Simulation summary

crystal	symmetry	system	functional	remark	result	measured
layered RhLiO2(11-20) surface	-	9.1 Å thick	TASK	-	VBM depth below vacuum 3.77 eV	-
tetragonal Ga11Ti5	No. 99	Cd incorporated on the Ga sublattice (site 7 of 7), Cd doping level: 9.09%	WC	-	DOS within ~0.4 eV of E_F 0.440 states/eV per atom	-
Bi3Mn2	-	(0001)-oriented film, thickness ~9 Å, Cr replacing the outermost Mn atoms	HSE03	-	calculated band gap 0.00 eV	-
trigonal In2Zn2Au4Ca3	No. 164	neutral In on the Au site (8-fold site), 33 atoms per supercell	r2SCAN+SOC	-	DOS within ~0.4 eV of E_F 0.458 states/eV per atom	-
tetragonal Ti4CSb2	No. 139	-	PBEsol	-	cell volume per atom 16.8 Å³ per atom	-
CaSnBr4	C2/m	neutral O interstitial, 36-atom cell	HSE06	-	calculated largest gap near E_F 2.801 eV; calculated energy of the lowest unoccupied state relative to the highest occupied state 2.801 eV	-
trigonal In2AuNiPd(11-20) surface	No. 156	8.7 Å thick	BLYP	doubtful: it includes the strain energy of another functional's geometry	surface energy γ 0.44 J m-2	-
cotunnite HfO2	Pnma	(010) surface, 4.9 Å film	HSE06	-	calculated band gap 6.22 eV	bulk HfO2 (monoclinic, P21/c): band gap 5.7 eV